GaN(10$\bar{1}$0) surface with every topmost Ga capped by one NH$_2$ and every topmost N by one H, C atom (in C5H7O2, which has no bond to the surface; bonded to H and 2 C) of reacted acetylacetone (enol) (split into C5H7O2 (with no bond to the surface) and H (on N)), surface concentration Γ = 1.01 nm⁻² / r2SCAN+rVV10 (remark: other products may be lower) / r(C-H): 1.08 Å / min. C-C bond distance: 1.40 Å / length of the longest carbon–carbon bond: 1.42 Å / height h above the top non-H atom of the adsorbate-free slab: 2.5 Å
Si$_{0.5}$Ge$_{0.5}$(100)-2×1 with 1 ML of H (one on every dimer atom), C atom (in C4H12NSi; bonded to 3 H and C; one of 2 alike) of the adsorbed product of the step Si-H* + SiH2(NEt2)2 → Si-SiH2(NEt2)* + HNEt2, surface concentration Γ = 0.82 nm⁻² / r2SCAN+rVV10 (remark: one random arrangement of the alloy; the product may have lower forms) / r(C-H): 1.09 Å / bond length d(C-C): 1.52 Å / height h above the top non-H atom of the adsorbate-free slab: 3.7 Å
bare MgO(100) surface, C atom (bonded to 3 H and C; one of 3 alike) of intact adsorbed GaEt3, surface concentration Γ = 0.71 nm⁻² / r2SCAN+rVV10 / r(C-H): 1.09 Å / bond length d(C-C): 1.54 Å / height h above the top non-H atom of the adsorbate-free slab: 4.3 Å
Si(100)-(2×1), with one OH and one H on each dimer, and every OH on the same side of the row, C atom (in a molecule with no bond to the surface; bonded to 3 H and C) of intact adsorbed EtCOOH, coverage 0.85 per nm² / r2SCAN+rVV10 (remark: the surface is metastable, as it has a lower form; at best metastable, as a reacted form is lower) / r(C-H): 1.09 Å / bond length d(C-C): 1.52 Å / height h above the top non-H atom of the adsorbate-free slab: 2.6 Å
hydroxylated monoclinic ZrO2(-111), with 4.5 bridging OH per nm², C atom (bonded to H and 2 N) of intact adsorbed imidazole, coverage 0.75 per nm² / r2SCAN+rVV10 / r(C-H): 1.08 Å / d$_{min}$(C–N): 1.32 Å / maximum bond distance r$_{max}$(C–N): 1.35 Å / height h above the top non-H atom of the adsorbate-free slab: 1.6 Å
clean monoclinic HfO$_2$($\bar{1}$11) slab, C atom (in CH3Cl2Si; bonded to 3 H and Si) of reacted SiMeCl3 (split into CH3Cl2Si (on Hf and O) and Cl (on Hf)), surface concentration Γ = 0.76 nm⁻² / r2SCAN+rVV10 (remark: other products may be lower) / r(C-H): 1.09 Å / r(C-Si): 1.83 Å / height h above the top non-H atom of the adsorbate-free slab: 3.0 Å
clean Al(111) surface, C atom (in C6H5CoO; bonded to H, 2 C and Co; one of 5 alike) of the adsorbed product of the step CoCp(CO)2 → Co(C5H5)(CO)* + CO*, surface concentration Γ = 0.91 nm⁻² / r2SCAN+rVV10 (remark: the product may have lower forms) / r(C-H): 1.08 Å / min. C-C bond distance: 1.41 Å / length of the longest carbon–carbon bond: 1.44 Å / r(C-Co): 2.10 Å / height h above the top non-H atom of the adsorbate-free slab: 4.1 Å
Al$_2$O$_3$(0001) (α phase, hydroxylated, terminal OH: 5.1 nm⁻², bridging OH: 5.1 nm⁻²), C atom (bonded to H and 2 C) of intact adsorbed acetylacetone (enol), surface concentration Γ = 0.73 nm⁻² / r2SCAN+rVV10 (remark: a bond of the surface opens) / r(C-H): 1.08 Å / min. C-C bond distance: 1.38 Å / length of the longest carbon–carbon bond: 1.41 Å / height h above the top non-H atom of the adsorbate-free slab: 1.9 Å
hydroxylated rutile SnO$_2$(110) slab, 4.7 terminal OH and 4.7 μ-OH per nm², C atom (in CH3O3S; bonded to 3 H and S) of the adsorbed product of the step OH* + MeSO3H → O3SMe* + H2O, surface concentration Γ = 0.78 nm⁻² / r2SCAN+rVV10 (remark: the product may have lower forms) / r(C-H): 1.09 Å / r(C-S): 1.76 Å / height h above the top non-H atom of the adsorbate-free slab: 2.5 Å
a-Si$_3$N$_4$ terminated by F (4.3 nm⁻²) and NH (4.3 nm⁻²), C atom (bonded to H, N and C; one of 2 alike) of intact adsorbed pyridine, surface concentration Γ = 0.86 nm⁻² / r2SCAN+rVV10 (remark: one small patch, and a learned potential made the glass; the surface is metastable, as it has a lower form) / r(C-H): 1.08 Å / r(C-N): 1.34 Å / bond length d(C-C): 1.38 Å / height h above the top non-H atom of the adsorbate-free slab: 0.3 Å
bare CoSi$_2$(111) slab whose topmost trilayer is Si–Co–Si, C atom (bonded to 3 H and C) of intact adsorbed HNEtMe, surface concentration Γ = 0.91 nm⁻² / r2SCAN+rVV10 / r(C-H): 1.09 Å / bond length d(C-C): 1.51 Å / height h above the top non-H atom of the adsorbate-free slab: 3.7 Å
H_fcc/Ru(0001) at θ_H = 1, C atom (bonded to 2 H, N and C) of intact adsorbed (3-aminopropyl)triethoxysilane, surface concentration Γ = 0.63 nm⁻² / r2SCAN+rVV10 (remark: at best metastable, as a reacted form is lower) / r(C-H): 1.09 Å / r(C-N): 1.48 Å / bond length d(C-C): 1.52 Å / height h above the top non-H atom of the adsorbate-free slab: 3.3 Å
pristine β-Ga$_2$O$_3$(010), C atom (in C4H10Al; bonded to 2 H, C and Al) of reacted AlEt3 (split into C4H10Al (on Ga and O) and C2H5 (on Ga)), surface concentration Γ = 0.73 nm⁻² / r2SCAN+rVV10 (remark: the surface is metastable, as it has a lower form; other products may be lower) / r(C-H): 1.10 Å / bond length d(C-C): 1.54 Å / r(C-Al): 1.96 Å / height h above the top non-H atom of the adsorbate-free slab: 2.8 Å
clean Pd(111) surface, C atom (in C2H5Ga; bonded to 3 H and C) of reacted GaEt3 (split into C2H5Ga (on Pd) and 2 × C2H5 (on Pd)), surface concentration Γ = 0.95 nm⁻² / r2SCAN+rVV10 (remark: other products may be lower) / r(C-H): 1.09 Å / bond length d(C-C): 1.53 Å / height h above the top non-H atom of the adsorbate-free slab: 4.1 Å
Ge(100)-(2×1), with one OH and one H on each dimer, and every OH on the same side of the row, C atom (in C9H17N2Zr; bonded to 3 H and N; one of 4 alike) of the adsorbed product of the step O-H* + ZrCp(NMe2)3 → O-Zr(C5H5)(NMe2)2* + HNMe2, coverage 0.78 per nm² / r2SCAN+rVV10 (remark: the product may have lower forms) / r(C-H): 1.10 Å / r(C-N): 1.45 Å / height h above the top non-H atom of the adsorbate-free slab: 0.9 Å
clean W(110) surface, C atom (in C2H5; bonded to 2 H and C, and to 3 W of the surface; one of 2 alike) of the adsorbed product of the step ZnEt* → Zn* + Et* (earlier: ZnEt2 dissociates at its bond to Et), surface concentration Γ = 0.88 nm⁻² / r2SCAN+rVV10 (remark: the product may have lower forms) / r(C-H): 1.13 Å / bond length d(C-C): 1.52 Å / min. C-W bond length (to surface): 2.26 Å / d$_{max}$(C–W) to the surface: 2.46 Å / height h above the top non-H atom of the adsorbate-free slab: 1.8 Å
clean Pt(111) surface, C atom (in C2H5Al; bonded to 3 H and C) of reacted AlEt3 (split into C2H5Al (on Pt) and 2 × C2H5 (on Pt)), surface concentration Γ = 0.94 nm⁻² / r2SCAN+rVV10 (remark: other products may be lower) / r(C-H): 1.09 Å / bond length d(C-C): 1.54 Å / height h above the top non-H atom of the adsorbate-free slab: 4.1 Å
bare GaAs(110), C atom (bonded to H and 2 C) of intact adsorbed hexafluoroacetylacetone (enol), coverage 0.74 per nm² / r2SCAN+rVV10 / r(C-H): 1.08 Å / min. C-C bond distance: 1.35 Å / length of the longest carbon–carbon bond: 1.49 Å / height h above the top non-H atom of the adsorbate-free slab: 2.4 Å
hydroxylated α-cristobalite SiO$_2$(101) (single silanols, 4.9 OH/nm²), C atom (in C4H10BO2; bonded to 3 H and C; one of 2 alike) of the adsorbed product of the step O-H* + B(OEt)3 → O-B(OEt)2* + EtOH, surface concentration Γ = 0.61 nm⁻² / r2SCAN+rVV10 (remark: the product may have lower forms) / r(C-H): 1.09 Å / bond length d(C-C): 1.51 Å / height h above the top non-H atom of the adsorbate-free slab: 1.7 Å
clean Co(0001) surface, C atom (bonded to H, 2 C and Pt) of intact adsorbed Pt(MeCp)Me3, surface concentration Γ = 1.19 nm⁻² / r2SCAN+rVV10 (remark: at best metastable, as a reacted form is lower) / r(C-H): 1.08 Å / min. C-C bond distance: 1.41 Å / length of the longest carbon–carbon bond: 1.44 Å / r(C-Pt): 2.32 Å / height h above the top non-H atom of the adsorbate-free slab: 3.0 Å